Computed values

[HSE06 hybrid DFT] beta-Ga2O3 (space group C2/m), Ti on Ga's site next to interstitial O, charge 0, spin 1/2, on the Ga site with 6 O at a mean 2.00 Å, about C1 symmetry, nucleus: Ga with 6 O at 1.88 to 2.14 Å, 3.35 Å from the atom with the most spin (remark: this charge is never the stable one; the isotropic part lacks core polarization): Fermi contact term for ⁶⁹Ga = -30.4 MHz, ⁶⁹Ga anisotropic hyperfine parameter b (A∥ = a + 2b) = 1.31 MHz
[DD-PBE0 on HSE06 geometries] cassiterite (tin dioxide), hydrogen at an interstitial site neighboring a zinc atom occupying a tin lattice site (H_i–Zn_Sn), charge 0, spin 1/2, about C1 symmetry, nucleus: Zn with 4 O at 1.95 to 2.18 Å, part of the defect, 2.35 Å from the atom with the most spin (remark: the isotropic part lacks core polarization): isotropic hyperfine coupling constant of ⁶⁷Zn = -3.44 MHz, axial hyperfine parameter b(⁶⁷Zn) (where A∥ = a + 2b) = 0.18 MHz
[LAK with a full core hole on r2SCAN geometries] amorphous oxide with a metal composition of In:Ga:Zn = 2:1:2, O atom (neighbours Ga at 1.86 Å (which has 4 O), Zn at 2.00 Å (4 O), In at 2.19 Å (5 O), In at 2.57 Å (4 O); 2.23 Å from the defect) at an O vacancy (charge 0; the missing O was bonded to 2 In and 1 Ga; nearest metals In at 1.5 Å, In at 2.0 Å, Ga at 2.1 Å, Ga at 3.2 Å and Zn at 3.4 Å), spectrum broadened by 1 eV, photon energies calibrated using the experimental ZnO peak (remark: not checked against measurements; a learned potential made the glass): oxygen K-edge photoabsorption cross section at peak 1 of 4 = 1.18 Mb, oxygen K-edge photoabsorption cross section at peak 2 of 4 = 0.77 Mb, peak absorption cross section σ_peak at the oxygen K edge (3rd peak out of 4) = 0.61 Mb, peak absorption cross section σ_peak at the oxygen K edge (4th peak out of 4) = 0.39 Mb
[HSE06 hybrid DFT] ordered Ga0.5Al0.5Sb (space group P-4m2, no. 115), platinum atom occupying an aluminum lattice site (PtAl), atomically ordered alloy (remark: spin-orbit coupling matters here, and is left out; a charge may not be stable; less sure for a partly filled d or f shell): transition level ε(0/+) measured from the VBM = 0.22 eV, transition level ε(0/+) measured down from the CBM = 0.88 eV, transition level ε(-/0) measured from the VBM = 0.45 eV, transition level ε(-/0) measured down from the CBM = 0.65 eV, transition level ε(2-/-) measured from the VBM = 0.94 eV, transition level ε(2-/-) measured down from the CBM = 0.15 eV
[r2SCAN meta-GGA] β-silicon nitride, silicon-on-nitrogen antisite defect neighboring an aluminum atom occupying a silicon lattice site (SiN–AlSi), nitrogen site having 3 silicon neighbours, mean distance 1.73 Å, excess of spin-up over spin-down worth 0 μB at charge 0 and 1 μB at charge -1, charge -1 relaxed to a metastable form (remark: one charge is never the lowest (negative U); the pair isn't bound at some charges; other motions may carry the capture; the carrier changes its orbital on the way; such barriers missed their lab check, and real ones can be far lower): Marcus activation energy for hole capture by the defect in charge state -1 = 1.06 eV
[RPBE//rev-vdW-DF2] surface dissociation AlH3(N(CH3)3)* → AlH3* + N(CH3)3* on RuAl(110) with Al/Ru termination (remark: it probably has a faster way to split): ETS − EIS, with the adsorbed reactant as initial state = 0.67 eV, ETS relative to the gas-phase reactant = -2.06 eV
[B3LYP-D4/C-PCM] the aqueous cleavage of the Ga-O bond of Ga(OH)F(H2O)-OGa(OH)2(H2O) (a cluster model of Ga2O3) by acid hydrolysis with H3O⁺, 3 further explicit waters, etchant at 1 mol/L, hydrolysis (remark: this method missed its lab check; the metal has fewer neighbors than in many solids, so may react far more easily than its film; the metal may hold too few waters; ωB97M-V's barriers on metals are below measured ones; forms with a further bridge, which can be much lower, were left out): Gibbs energy change at 25 °C on going from the structure at the foot of the ωB97M-V barrier to the one at its top = 46.6 kJ/mol
[DFT (PBEsol)] wurtzite gallium nitride, zinc at an interstitial site (Zn_i), charge state q = 0: Zn–Ga distance (2nd to 3rd nearest Ga atoms) = 2.37 Å, Zn–Ga stretching force constant for the 2nd to 3rd nearest Ga atoms = 7.4 eV/Å², Zn–Ga distance (4th to 5th nearest Ga atoms) = 2.56 Å, Zn–Ga stretching force constant for the 4th to 5th nearest Ga atoms = 3.6 eV/Å²
[HISS] cubic yttrium oxide (space group Ia-3, no. 206), bismuth atom occupying an yttrium lattice site (BiY), yttrium site having 6 oxygen neighbours, mean distance 2.28 Å, excess of spin-up over spin-down worth 0 μB at charge -2 and 1 μB at charge -3, charge -3 relaxed to a metastable form (remark: one charge is never the lowest (negative U); such values missed their lab check): relaxation energy in charge state -2, from the equilibrium geometry of charge state -3 = 1.64 eV, S (q = -2, from the q = -3 geometry) = 63, effective vibrational energy ħΩ of the charge -2 state along the -2/-3 configuration coordinate = 23 meV, effective vibrational energy ħΩ of the charge -3 state along the -2/-3 configuration coordinate = 20 meV
[ωB97M-V/C-PCM//B3LYP-D4] the aqueous cleavage of the Si-H bond of Si(SiH3)2(OH)-H (a cluster model of silicon) by water (helped by H3PO4), 3 further explicit waters, etchant at 1 mol/L, associative path (remark: this method missed its lab check): free energy of the pre-reaction complex with respect to the isolated reactants at 25 °C = 16.6 kJ/mol, relative Gibbs free energy of TS1 (Si-O bond forming and 2 H transfers, 25 °C, separated reactants set to zero) = 105.2 kJ/mol, Gibbs free energy at 25 °C of adduct intermediate Int1 referenced to the infinitely separated reactants = 93.8 kJ/mol, ΔG(separated reactants → adduct Int2) at 25 °C = 110.1 kJ/mol, Gibbs free energy of TS3 relative to the free reactants at 25 °C (Si–H breaks and H transfer) = 113.4 kJ/mol, G(product complex) − G(separated reactants) at 25 °C = -57.8 kJ/mol
[ωB97M-V/C-PCM//B3LYP-D4] the aqueous cleavage of the Si-O bond of Si(OH)2F-OH by H2PO4⁻, 3 further explicit waters, etchant at 1 mol/L, an alternative to the lowest path found, associative path (remark: this method missed its lab check): Gibbs free energy barrier at 25 °C (largest rise from the reactants or any preceding minimum) = 43.3 kJ/mol
[HSE06 (relaxed in HSE06)] H_i defect in amorphous Al-Sn-Zn oxide, cation ratio Al:Sn:Zn = 1:2:4 (remark: a learned potential made the glass; not checked against measurements): site-to-site standard deviation of the minimum single-hop proton migration barrier to another O, q = +1 = 0.24 eV